An H atom (neighbours In at 1.70 Å (which has 3 O); nearest O at 2.77 and 2.80 Å) at interstitial H (charge -1; as H on metal; nearest metals In at 1.7 Å, Zn at 2.5 Å, Ga at 2.7 Å, Ga at 2.7 Å and Ga at 3.6 Å) in amorphous InGaZnO4 generated with a cooling rate of 3 K/ps was studied in HSE06 on r2SCAN geometries (remark: such values missed their lab check, which had only other elements; a learned potential made the glass; usually not the lowest form at this charge; includes a lasting rearrangement of the glass), where its quadrupole coupling C_Q of ²H equals 0.069 MHz and its field-gradient asymmetry η equals 0.02.